Compound  Case  Method  Remark  FS segregation energy with the solute staying at the site exposed by cleavage, substitutional site in bulk Cu as zero (negative = bound) [eV]
Ru at the Σ13 (431)[-111] symmetric tilt grain boundary in fcc Cu  one solute atom per 0.98 nm²  r2SCAN meta-GGA  not checked against measurements  0.41